Calculated properties

crystal & system & method & remark & result \\
\hline
the second transition state in the aqueous cleavage of the Si-O bond of Si(OSiH3)2Cl-OSiH3 (a cluster model of SiO2) by water (helped by H3PO4) & 3 further explicit waters, etchant at 1 mol/L, associative path; at this point: 2 H transfers & B3LYP-D4/C-PCM & a structure keeps a stray imaginary mode & Si–O(leaving group) distance 1.813 Å; imaginary frequency magnitude 814 cm-1 \\
the first transition state in the aqueous cleavage of the Si-O bond of Si(OH)2F-OSi(OH)3 (a cluster model of SiO2) by F⁻ & 4 further explicit waters, etchant at 1 mol/L, associative path; at this point: Si-F forms & B3LYP-D4/C-PCM & - & Si–O(leaving group) distance 1.622 Å; imaginary frequency magnitude 189 cm-1; r(Si–F, forming) 2.296 Å; attack angle relative to the bond to the leaving group 85 degrees \\
reactant-side complex (Si(OCH$_{3}$)$_{3}$(CH$_{2}$CH$_{2}$CH$_{3}$) + Si(OH)(OSiH$_{3}$)$_{3}$ → Si(OH)(OCH$_{3}$)$_{2}$(CH$_{2}$CH$_{2}$CH$_{3}$) + Si(OCH$_{3}$)(OSiH$_{3}$)$_{3}$, gas phase) & singlet; second reactant: a molecular model of a lone silanol; surface modeled: silica & ωB97X-D3(BJ) & - & Si-O distance, longer of the reaction's new bonds 3.72 Å; bond order from Mayer analysis of the longer Si–O bond formed on going from reactants to products 0.00 \\
intermediate in the aqueous cleavage of the Si-O bond of Si(OSiH3)3-OSiH3 (a cluster model of SiO2) by HF2⁻ with NH4⁺ & 3 further explicit waters, etchant at 1 mol/L, its parts already together, associative path; at this point: adduct & B3LYP-D4/C-PCM & - & Si–O(leaving group) distance 1.767 Å; length of the new Si-F bond 1.769 Å; ∠(new ligand–central atom–leaving group) 178 degrees \\
intermediate 2 for water attack cleaving the Si–O bond of Si(OSiH$_{3}$)F$_{2}$–OSiH$_{3}$, a cluster model of SiO$_{2}$, in aqueous solution & 6 further explicit waters, in pure water, associative path; at this point: adduct & B3LYP-D4/C-PCM & - & Si–O(leaving group) distance 1.660 Å \\
the intermediate in the aqueous cleavage of the Si-O bond of Si(CH3)(OH)2-OSiH3 (a cluster model of a low-k organosilicate) by acid hydrolysis with H3O⁺ & 1 further explicit water, etchant at 1 mol/L, associative path; at this point: adduct & B3LYP-D4/C-PCM & - & Si–O(leaving group) distance 1.860 Å \\
second transition state in the aqueous acid hydrolysis of the Si-O bond of SiF$_{3}$-OSiH$_{3}$ (a cluster model of SiO$_{2}$) by H$_{3}$O⁺ & 1 further explicit water, etchant at 1 mol/L, associative path; at this point: 2 H transfers & B3LYP-D4/C-PCM & - & Si–O(leaving group) distance 1.781 Å; imaginary frequency magnitude 62 cm-1 \\
TS3 for Si–O cleavage by H$_{3}$PO$_{4}$ in the SiO$_{2}$ cluster model SiF$_{3}$-OSiH$_{3}$ in aqueous solution & 4 further explicit waters, etchant at 1 mol/L, associative path; at this point: H transfer & B3LYP-D4/C-PCM & - & Si–O(leaving group) distance 1.817 Å; imaginary frequency magnitude 596 cm-1 \\
second transition state in the aqueous cleavage of the Si-O bond of Si(OH)3-OB(OH)3⁻ (a cluster model of borosilicate glass) by two HF & 3 further explicit waters, etchant at 1 mol/L, its parts already together, associative path; at this point: H transfer & B3LYP-D4/C-PCM & - & Si–O(leaving group) distance 1.702 Å; imaginary frequency magnitude 519 cm-1 \\
second intermediate in the aqueous cleavage of the Si-O bond of Si(C6H5)(OH)2-OSiH3 (a cluster model of a low-k film or a silane's monolayer) by HF & 3 further explicit waters, etchant at 1 mol/L, associative path; at this point: adduct & B3LYP-D4/C-PCM & - & Si–O(leaving group) distance 1.951 Å; length of the new Si-F bond 1.709 Å; ∠(new ligand–central atom–leaving group) 175 degrees \\
the first transition state in the aqueous cleavage of the Si-O bond of Si(OH)3-OB(OH)2 (a cluster model of borosilicate glass) by HO2⁻ (keeping its O-O bond) & 3 further explicit waters, etchant at 1 mol/L, associative path; at this point: Si-O forms & B3LYP-D4/C-PCM & - & Si–O(leaving group) distance 1.688 Å; imaginary frequency magnitude 148 cm-1; r(Si–O, forming) 2.298 Å; attack angle relative to the bond to the leaving group 178 degrees \\
the first transition state in the aqueous cleavage of the Si-O bond of Si(CH2CH2CF3)(CH3)2-OSiH3 (a cluster model of a silylated oxide or low-k film) by OH⁻ & 3 further explicit waters, etchant at 1 mol/L, associative path; at this point: Si-O forms & B3LYP-D4/C-PCM & - & Si–O(leaving group) distance 1.741 Å; imaginary frequency magnitude 111 cm-1; r(Si–O, forming) 2.448 Å; attack angle relative to the bond to the leaving group 178 degrees \\
second reaction intermediate for hydrolysing the Si–O bond of Si(OSiH$_{3}$)(OH)$_{2}$–OSiH$_{3}$ (a cluster representing SiO$_{2}$) under acid conditions with H$_{3}$O⁺ in water & 4 further explicit waters, etchant at 1 mol/L, associative path; at this point: adduct & B3LYP-D4/C-PCM & - & Si–O(leaving group) distance 1.643 Å \\
intermediate in the aqueous cleavage of the Si-O bond of Si(OH)2-O in the ring Si(OH)2O(SiH2O) (a cluster model of strained SiO2) by H3PO4 & 3 further explicit waters, etchant at 1 mol/L, associative path; at this point: adduct & B3LYP-D4/C-PCM & - & Si–O(leaving group) distance 1.821 Å \\
TS3 for Si–O cleavage by H$_{3}$PO$_{4}$ in the SiO$_{2}$ cluster model Si(OH)$_{2}$F-OSiH$_{3}$ in aqueous solution & 1 further explicit water, etchant at 1 mol/L, associative path; at this point: Si-O breaks & B3LYP-D4/C-PCM & - & Si–O(leaving group) distance 2.258 Å; imaginary frequency magnitude 122 cm-1 \\
the third transition state in the aqueous cleavage of the Si-O bond of SiF3-OSiH3 (a cluster model of SiO2) by HF2⁻ & no further explicit waters, etchant at 1 mol/L, associative path; at this point: Si-O breaks & B3LYP-D4/C-PCM & - & Si–O(leaving group) distance 3.158 Å; imaginary frequency magnitude 58 cm-1 \\